DFT results

We ran TASK on Mg₂O₅Zn₃ (I4/mmm) (+3% biaxial strain in the (001) plane, other dimensions held) and found that its calculated bandgap is 2.97 eV. In the lab, Zn0.6Mg0.4O (alloy, wurtzite, P63mc) shows an optical gap of 4.35 eV (film, 298 K, approximate, excitonic absorption edge, barrier layers, optical transmittance).
When PtO2 (P63mc) (-2% biaxial strain in the (0001) plane) is calculated with rev-vdW-DF2, the strain energy per atom is 12.82 meV/atom and the average of the two in-plane principal stresses (tension taken as positive) is -8.445 GPa.
We ran LDA on Au₂Cs₂Mg₂S₃Se (Cm) (remark: doubtful: it includes the strain energy of another functional's geometry) and found that its ΔH_f is -1.07 eV atom⁻¹.
We ran PET-OMat-S (machine-learned potential) on RuAl2 (I4/mmm) and found that its cell volume per atom is 14.0 Å^3/atom.
When AlNiRuSc (F4̄3m) is calculated with PBEsol, the C44 is 85.26 GPa, the VRH Poisson's ratio is 0.285, the longitudinal sound velocity v_l (polycrystalline) is 6.319 km/s, the shear sound speed (polycrystalline) is 3.463 km/s and the Debye temperature (elastic) is 477.9 K.
We ran HSE06 on CdLiNaO₂ (P3m1) (+3% biaxial strain in the (11-20) plane, other dimensions held) and found that its calculated bandgap is 2.29 eV.
When CaMgCd2O4 (Cmmm) is calculated with MACE-MPA-0 (machine-learned potential), the ΔH_f is -2.02 eV atom⁻¹.
We ran PBEsol on PRuTa (F4̄3m) and found that its cell volume per atom is 16.2 Å^3/atom.
We ran HSE06 on CuTi₅ (Cmmm) and found that its density of electronic states g(E) within roughly 0.2 eV on either side of the Fermi level is 1.001 states/eV per atom.
We ran HSE12s on FeRhCoSi (F-43m) (-1% uniaxial strain along [001]) and found that its calculated bandgap is 0.00 eV.
When BaCaO₄Sr₂ (P4/mmm) is calculated with r2SCAN, the ΔH_f is -2.88 eV atom⁻¹.
When IrNb₂Rh (P4/mmm) is calculated with SevenNet-0 (machine-learned potential), the ΔH_f is -0.42 eV atom⁻¹.
We ran PET-OMat-S (machine-learned potential) on CHf₂N₄ (P3̄m1) (-2% uniaxial strain along [0001]) and found that its strain energy per atom is 4.247 meV/atom and its uniaxial stress (+ tensile, − compressive) is -5.409 GPa.
We ran r2SCAN on Mg6Zn2N (Fm-3m) and found that its dimensionless electron–phonon coupling λ_el-ph is 0.287 and its conduction-electron mean free path at 300 K is 16.09 nm.
We ran r2SCAN on Pd2AuCu3 (P4/mmm) and found that its lowest optical phonon frequency at Γ (imaginary shown as negative) is 87.00 1/cm.
When FeGa₂Si (P6₃/mmc) is calculated with HSE06, the density of electronic states g(E) within roughly 0.2 eV on either side of the Fermi level is 0.286 states/eV per atom.
We ran PET-OMAD-S (machine-learned potential) on CdPSb (I2₁2₁2₁) and found that its incompressibility is 39 GPa.
We ran MACE-MPA-0 (machine-learned potential) on Al₃Sc₂Zn (R3̄m) and found that its arithmetic mean of the Voigt and Reuss shear moduli is 66.16 GPa, its Hill Young's modulus E_H is 160.2 GPa, its C11 is 184.0 GPa, its C12 is 48.91 GPa, its C13 is 47.01 GPa and its C33 is 177.8 GPa.
We ran rVV10 on HfPtSSe₃ (P3m1) and found that its cell volume per atom is 23.6 Å^3/atom.
We ran LDA on BaLaSi₂ (Cmcm) (remark: doubtful: it includes the strain energy of another functional's geometry) and found that its ΔH_f is -0.62 eV atom⁻¹.
We ran PBEsol on BrCs₂I₃Sn (I4mm) and found that its ΔH_f is -1.33 eV atom⁻¹.
When AsBa₂LaO₆ (Fm3̄m) is calculated with PBEsol, the VRH Poisson's ratio is 0.302, the longitudinal sound velocity v_l (polycrystalline) is 5.842 km/s, the shear sound speed (polycrystalline) is 3.109 km/s and the Debye temperature (elastic) is 421.1 K.
When K2HgGeSe4 (I-42m) is calculated with r2SCAN+SOC, the cell volume per atom is 28.0 Å^3/atom.
When Ba₂P (I4₁/amd) is calculated with HSE06, the lowest optical phonon frequency at Γ (imaginary shown as negative) is 44.00 1/cm.
When SeTa₂ (P4/nmm) (+3% biaxial strain in the (001) plane) is calculated with r2SCAN+D3(BJ), the density of electronic states g(E) within roughly 0.2 eV on either side of the Fermi level is 0.503 states/eV per atom, the strain energy per atom is 36.08 meV/atom and the average of the two in-plane principal stresses (tension taken as positive) is 10.09 GPa.
When Mo₆SiZn (Pm3̄) is calculated with HSE06 (remark: without LO-TO splitting), the ω_max(Γ) is 327 1/cm.
We ran r2SCAN on Mo₅Nb (Cmmm) and found that its density of electronic states g(E) within roughly 0.2 eV on either side of the Fermi level is 0.500 states/eV per atom.
When skippenite (Bi2Se2Te) (R-3m) (+0.75% biaxial strain in the (0001) plane) is calculated with PET-OMat-S+D3(BJ) (machine-learned potential), the strain energy per atom is 0.696 meV/atom and the average of the two in-plane principal stresses (tension taken as positive) is 0.464 GPa.
We ran HSE06 on BTa (Cmcm) (-0.8% biaxial strain in the (001) plane) and found that its density of electronic states g(E) within roughly 0.2 eV on either side of the Fermi level is 0.183 states/eV per atom, its Fermi-surface average of v_F is 7.430 10⁵ m/s, its strain energy per atom is 2.870 meV/atom and its average of the two in-plane principal stresses (tension taken as positive) is -5.302 GPa.
We ran MS2 on InO₆SbSr₂ (C2/m) (remark: doubtful: it includes the strain energy of another functional's geometry) and found that its ΔH_f is -2.38 eV atom⁻¹.
We ran PBEsol+DMFT on B₂InNb₂ (Cmmm) and found that its largest long-lived d-shell local moment in the paramagnetic state is 0.099 μB, its maximum instantaneous local moment of a d shell is 1.703 μB and its quasi-particle mass in units of the bare band mass is 1.094.
We ran PET-OMat-S (machine-learned potential) on CaRh₃Sc₂ (P4/mmm) (remark: without LO-TO splitting) and found that its ω_max(Γ) is 282 1/cm.